First-principles data

r²SCAN+rVV10 run on Fm-3m Al(111) on Pm-3m SmRh(111) finished: interface separation energy = 3.45 J/m^2, shortest distance across the interface = 2.42 angstrom, ΔΦ (Al relative to SmRh) = 0.326 eV
r²SCAN+rVV10 run on monolayer SnS contacted by CoSi₂(111) finished: work per unit area to rigidly separate the interface = 0.581 J/m^2, out-of-plane spacing between the 2D layer and the electrode = 2.73 angstrom, work function Φ of the contact = 5.19 eV, change in vacuum level upon adsorption of the 2D material = -0.728 eV
r²SCAN+rVV10 with HSE06 band edges run on Ir(001) on MoO3(100) (molybdite structure) finished: electron injection barrier = 0.380 eV
r²SCAN+rVV10 run on tetragonal Ta₅Si₃(211)/monoclinic Bi₂O₃(111̄) stack finished: shortest distance across the interface = 1.87 angstrom, interface dipole barrier = 0.832 eV
r²SCAN+rVV10 with HSE06 band edges run on cubic GaSb(110) on tetragonal Ba₂OTe(001) finished: valence-band edge of GaSb above that of Ba₂OTe = 0.975 eV, conduction-band edge of GaSb above that of Ba₂OTe = -0.826 eV
r²SCAN+rVV10 with HSE06 band edges run on I4/m Ba2CaWO6(001) on Pnma SrSnO3(010) finished: valence-band edge of Ba₂CaWO₆ above that of SrSnO₃ = -0.110 eV, conduction-band edge of Ba₂CaWO₆ above that of SrSnO₃ = 0.561 eV
r²SCAN+rVV10 run on orthorhombic PdSi(011)/hexagonal Ti(101̄0) stack finished: interface separation energy = 3.60 J/m^2, shortest distance across the interface = 2.42 angstrom, ΔΦ (PdSi relative to Ti) = 0.819 eV
r2SCAN run on Fe₃Al on an a-HfO₂ substrate (remark: a learned potential made the glass; this method failed a lab check: effective work function on HfO₂) finished: effective workfunction Φ_eff = 3.84 eV
r²SCAN+rVV10 run on Fm-3m Cu(111) on P-4m2 AlGaAs2(100) [zincblende (110)], fit 3 (remark: this method failed a lab check: work of separation) finished: interface separation energy = 1.75 J/m^2
r²SCAN+rVV10 with HSE06 band edges run on film of hcp Tl(101̄0) on rock-salt LiF(100) (remark: this method failed a lab check: a barrier's change between two metals on one substrate) finished: electron injection barrier = 5.61 eV, hole injection barrier = 6.24 eV
r²SCAN+rVV10 with HSE06 band edges run on tetragonal NiF₂(110) on cubic InSb(110) finished: valence-band edge of NiF₂ above that of InSb = -3.51 eV, conduction-band edge of NiF₂ above that of InSb = 2.39 eV
r²SCAN+rVV10 with HSE06 band edges run on cubic CdSe(110) on tetragonal InGaAs₂(100) [zincblende (110)] finished: valence-band edge of CdSe above that of InGaAs₂ = -0.950 eV, conduction-band edge of CdSe above that of InGaAs₂ = -0.119 eV
r²SCAN+rVV10 run on monolayer GaS stacked on monolayer MgAl₂Se₄ finished: areal binding energy = 11.9 meV/Å², d_interlayer = 3.57 angstrom, interfacial dipole step ΔV = 0.0554 eV
r²SCAN+rVV10 run on fcc Au(111)/hexagonal BaAgSb(0001) stack finished: shortest distance across the interface = 3.18 angstrom, interface dipole barrier = 3.85 eV
r²SCAN+rVV10 run on P63/mmc Hf(0001) on P-3m1 HfS2(0001) (remark: this method failed a lab check: work of separation) finished: interface separation energy = 1.93 J/m^2
r²SCAN+rVV10 with HSE06 band edges run on cubic InAs(100) on orthorhombic Sb₂Se₃(100) finished: valence-band edge of InAs above that of Sb₂Se₃ = 1.13 eV, conduction-band edge of InAs above that of Sb₂Se₃ = 0.0822 eV